First-principles data

1. InAgZn (space group No. 187): HSE06 C<sub>44</sub> -8.85 GPa
2. MgCdHg2Te4 (space group P3m1): PBEsol C<sub>44</sub> 10.53 GPa, ν (Hill average) 0.356, aggregate compressional wave velocity V<sub>P</sub> 2.984 km s⁻¹, transverse acoustic velocity v<sub>T</sub> in polycrystalline form 1.409 km s⁻¹, Debye characteristic temperature from elastic data 145.5 K
3. Hg<sub>4</sub>SeTe<sub>3</sub> (space group No. 160): PET-OMAD-S (machine-learned potential) C<sub>44</sub> 9.91 GPa, ν (Hill average) 0.376, aggregate compressional wave velocity V<sub>P</sub> 2.705 km s⁻¹, transverse acoustic velocity v<sub>T</sub> in polycrystalline form 1.206 km s⁻¹, Debye characteristic temperature from elastic data 126.0 K
4. HfIrCu<sub>2</sub> (space group No. 123): PET-OMAD-S (machine-learned potential) C<sub>44</sub> 80.50 GPa, ν (Hill average) 0.322, aggregate compressional wave velocity V<sub>P</sub> 4.381 km s⁻¹, transverse acoustic velocity v<sub>T</sub> in polycrystalline form 2.245 km s⁻¹, Debye characteristic temperature from elastic data 308.9 K
5. MoNi (space group No. 123): PET-OMat-S (machine-learned potential) C<sub>44</sub> 147.7 GPa, ν (Hill average) 0.327, aggregate compressional wave velocity V<sub>P</sub> 5.964 km s⁻¹, transverse acoustic velocity v<sub>T</sub> in polycrystalline form 3.022 km s⁻¹, Debye characteristic temperature from elastic data 427.6 K
6. BSi<sub>2</sub>As (space group No. 122): PBEsol C<sub>44</sub> 102.5 GPa, ν (Hill average) 0.200, estimated Vickers hardness (empirical correlation) 12.65 GPa, aggregate compressional wave velocity V<sub>P</sub> 7.826 km s⁻¹, transverse acoustic velocity v<sub>T</sub> in polycrystalline form 4.795 km s⁻¹, Debye characteristic temperature from elastic data 623.3 K
7. RhCu<sub>4</sub> (space group No. 139): PET-MAD-S 1.6 (machine-learned potential) C<sub>44</sub> 98.29 GPa, ν (Hill average) 0.339, aggregate compressional wave velocity V<sub>P</sub> 4.766 km s⁻¹, transverse acoustic velocity v<sub>T</sub> in polycrystalline form 2.353 km s⁻¹, Debye characteristic temperature from elastic data 343.3 K
8. Pt<sub>3</sub>Au<sub>2</sub> (space group No. 164): EAM (force field) C<sub>44</sub> 26.51 GPa, ν (Hill average) 0.420, aggregate compressional wave velocity V<sub>P</sub> 3.503 km s⁻¹, transverse acoustic velocity v<sub>T</sub> in polycrystalline form 1.299 km s⁻¹, Debye characteristic temperature from elastic data 174.7 K
9. Sr4ZnMg (space group P4/mmm): MACE-MPA-0 (machine-learned potential) C<sub>44</sub> 14.21 GPa, ν (Hill average) 0.235, aggregate compressional wave velocity V<sub>P</sub> 3.336 km s⁻¹, transverse acoustic velocity v<sub>T</sub> in polycrystalline form 1.964 km s⁻¹, Debye characteristic temperature from elastic data 189.3 K
10. SnGeTe (space group No. 129): MACE-MPA-0 (machine-learned potential) C<sub>44</sub> 5.99 GPa, ν (Hill average) 0.319, aggregate compressional wave velocity V<sub>P</sub> 2.491 km s⁻¹, transverse acoustic velocity v<sub>T</sub> in polycrystalline form 1.285 km s⁻¹, Debye characteristic temperature from elastic data 140.1 K
11. Hg2Zn4S3Te3 (space group P3m1): PET-OMAD-S (machine-learned potential) C<sub>44</sub> 13.58 GPa, ν (Hill average) 0.346, aggregate compressional wave velocity V<sub>P</sub> 3.539 km s⁻¹, transverse acoustic velocity v<sub>T</sub> in polycrystalline form 1.716 km s⁻¹, Debye characteristic temperature from elastic data 195.2 K
12. tetragonal BeCdZnMgSe4 (space group I-4): MACE-MPA-0 (machine-learned potential) C<sub>44</sub> 33.36 GPa, ν (Hill average) 0.308, aggregate compressional wave velocity V<sub>P</sub> 4.344 km s⁻¹, transverse acoustic velocity v<sub>T</sub> in polycrystalline form 2.288 km s⁻¹, Debye characteristic temperature from elastic data 263.8 K
13. Ti<sub>3</sub>N (space group No. 182): GFN1-xTB (tight binding) C<sub>44</sub> 69.63 GPa, ν (Hill average) 0.336, aggregate compressional wave velocity V<sub>P</sub> 7.574 km s⁻¹, transverse acoustic velocity v<sub>T</sub> in polycrystalline form 3.761 km s⁻¹, Debye characteristic temperature from elastic data 524.7 K
14. TaNbMn<sub>2</sub> (space group No. 123): PET-OMat-S (machine-learned potential) C<sub>44</sub> 75.22 GPa, ν (Hill average) 0.306, aggregate compressional wave velocity V<sub>P</sub> 5.627 km s⁻¹, transverse acoustic velocity v<sub>T</sub> in polycrystalline form 2.974 km s⁻¹, Debye characteristic temperature from elastic data 406.7 K
15. PbSn4Te5 (space group R-3m): MACE-MPA-0 (machine-learned potential) C<sub>44</sub> 32.56 GPa, ν (Hill average) 0.270, aggregate compressional wave velocity V<sub>P</sub> 3.136 km s⁻¹, transverse acoustic velocity v<sub>T</sub> in polycrystalline form 1.761 km s⁻¹, Debye characteristic temperature from elastic data 181.4 K
16. In2AlPAs2 (space group P3m1): PET-MAD-S 1.6 (machine-learned potential) C<sub>44</sub> 27.55 GPa, ν (Hill average) 0.290, estimated Vickers hardness (empirical correlation) 4.674 GPa, aggregate compressional wave velocity V<sub>P</sub> 4.710 km s⁻¹, transverse acoustic velocity v<sub>T</sub> in polycrystalline form 2.560 km s⁻¹, Debye characteristic temperature from elastic data 288.4 K
17. Cs<sub>2</sub>InCl<sub>5</sub> (space group No. 107): PET-OMAD-S (machine-learned potential) C<sub>44</sub> 4.78 GPa, ν (Hill average) 0.313, aggregate compressional wave velocity V<sub>P</sub> 2.190 km s⁻¹, transverse acoustic velocity v<sub>T</sub> in polycrystalline form 1.143 km s⁻¹, Debye characteristic temperature from elastic data 116.2 K
18. NiAuAl<sub>2</sub> (space group No. 156): SevenNet-l3i5 (machine-learned potential) C<sub>44</sub> 28.20 GPa, ν (Hill average) 0.423, aggregate compressional wave velocity V<sub>P</sub> 4.378 km s⁻¹, transverse acoustic velocity v<sub>T</sub> in polycrystalline form 1.601 km s⁻¹, Debye characteristic temperature from elastic data 216.3 K
19. KNa<sub>2</sub>Cu<sub>3</sub>P<sub>2</sub> (space group No. 166): PET-OMAD-S (machine-learned potential) C<sub>44</sub> 30.19 GPa, ν (Hill average) 0.232, aggregate compressional wave velocity V<sub>P</sub> 4.312 km s⁻¹, transverse acoustic velocity v<sub>T</sub> in polycrystalline form 2.547 km s⁻¹, Debye characteristic temperature from elastic data 314.5 K
20. Mg<sub>3</sub>AlGaO<sub>6</sub> (space group No. 160): MACE-MPA-0 (machine-learned potential) C<sub>44</sub> 52.39 GPa, ν (Hill average) 0.369, aggregate compressional wave velocity V<sub>P</sub> 7.574 km s⁻¹, transverse acoustic velocity v<sub>T</sub> in polycrystalline form 3.446 km s⁻¹, Debye characteristic temperature from elastic data 515.8 K
21. Ge2In2STe4 (space group P-3m1): LDA (remark: doubtful: the cell is unstable against strain in DFT) C<sub>44</sub> 5.40 GPa, ν (Hill average) 0.355
22. MgZrIrCu (space group No. 216): HISS C<sub>44</sub> 72.59 GPa, ν (Hill average) 0.347, aggregate compressional wave velocity V<sub>P</sub> 4.758 km s⁻¹, transverse acoustic velocity v<sub>T</sub> in polycrystalline form 2.303 km s⁻¹, Debye characteristic temperature from elastic data 304.4 K
23. Al<sub>5</sub>As<sub>3</sub>Sb<sub>2</sub> (space group No. 119): PET-OMAD-S+D3(BJ) (machine-learned potential) C<sub>44</sub> 42.32 GPa, ν (Hill average) 0.289, estimated Vickers hardness (empirical correlation) 4.731 GPa, aggregate compressional wave velocity V<sub>P</sub> 5.082 km s⁻¹, transverse acoustic velocity v<sub>T</sub> in polycrystalline form 2.768 km s⁻¹, Debye characteristic temperature from elastic data 316.5 K
24. BaSrZnAl (space group R3m): PET-OMat-S (machine-learned potential) C<sub>44</sub> 5.98 GPa, ν (Hill average) 0.359, aggregate compressional wave velocity V<sub>P</sub> 2.909 km s⁻¹, transverse acoustic velocity v<sub>T</sub> in polycrystalline form 1.364 km s⁻¹, Debye characteristic temperature from elastic data 135.8 K
25. rhombohedral Li2RbSb (space group R-3m, rhombohedral): PET-MAD-S 1.6 (machine-learned potential) C<sub>44</sub> 4.71 GPa, ν (Hill average) 0.200
26. MgRuTe (space group No. 216): PBEsol C<sub>44</sub> 20.35 GPa, Drude ħω_p (rms average over x, y and z) 5.405 eV, bulk resistivity × MFP, directional mean 8.416 10⁻¹⁶ Ω m², ν (Hill average) 0.401, aggregate compressional wave velocity V<sub>P</sub> 4.346 km s⁻¹, transverse acoustic velocity v<sub>T</sub> in polycrystalline form 1.768 km s⁻¹
27. In<sub>5</sub>AlP<sub>6</sub> (space group No. 115): GFN1-xTB (tight binding) C<sub>44</sub> 34.70 GPa, ν (Hill average) 0.329, estimated Vickers hardness (empirical correlation) 4.032 GPa, aggregate compressional wave velocity V<sub>P</sub> 4.960 km s⁻¹, transverse acoustic velocity v<sub>T</sub> in polycrystalline form 2.505 km s⁻¹, Debye characteristic temperature from elastic data 283.8 K
28. RhCoAl<sub>2</sub> (space group No. 225): LDA C<sub>44</sub> 130.2 GPa, ν (Hill average) 0.291, aggregate compressional wave velocity V<sub>P</sub> 6.870 km s⁻¹, transverse acoustic velocity v<sub>T</sub> in polycrystalline form 3.728 km s⁻¹, Debye characteristic temperature from elastic data 540.9 K
29. KNa<sub>2</sub>PO<sub>4</sub> (space group No. 121): PET-OMAD-S (machine-learned potential) C<sub>44</sub> 26.12 GPa, ν (Hill average) 0.302, aggregate compressional wave velocity V<sub>P</sub> 5.338 km s⁻¹, transverse acoustic velocity v<sub>T</sub> in polycrystalline form 2.844 km s⁻¹, Debye characteristic temperature from elastic data 392.3 K
30. Ga<sub>2</sub>Al<sub>2</sub>B<sub>3</sub>As<sub>7</sub> (space group No. 119): PET-OMAD-S (machine-learned potential) C<sub>44</sub> 62.61 GPa, ν (Hill average) 0.254, estimated Vickers hardness (empirical correlation) 7.781 GPa, aggregate compressional wave velocity V<sub>P</sub> 5.705 km s⁻¹, transverse acoustic velocity v<sub>T</sub> in polycrystalline form 3.278 km s⁻¹, Debye characteristic temperature from elastic data 409.4 K
31. SrHfAu2 (space group P4/mmm): SevenNet-l3i5 (machine-learned potential) C<sub>44</sub> 26.01 GPa, ν (Hill average) 0.376, aggregate compressional wave velocity V<sub>P</sub> 3.109 km s⁻¹, transverse acoustic velocity v<sub>T</sub> in polycrystalline form 1.384 km s⁻¹, Debye characteristic temperature from elastic data 163.1 K
32. MgAgP (space group No. 129): HSE06 C<sub>44</sub> 41.63 GPa, ν (Hill average) 0.303, aggregate compressional wave velocity V<sub>P</sub> 5.114 km s⁻¹, transverse acoustic velocity v<sub>T</sub> in polycrystalline form 2.718 km s⁻¹, Debye characteristic temperature from elastic data 346.9 K